amorphous SiO2 with 4.1 OH per nm², band of the rock of CH3 bonded to N (the 2nd highest in wavenumber of 4 such; one mode per cell) at the reacting site after the step O-H* + SiMe2(NMe2)2 → O-SiMe(NMe2)2* + CH4, 1.5 nm² cell | rev-vdW-DF2 (remark: not checked against measurements; one small patch, and a learned potential made the glass; the product may have lower forms) | out-of-plane IR intensity per cell 26 km/mol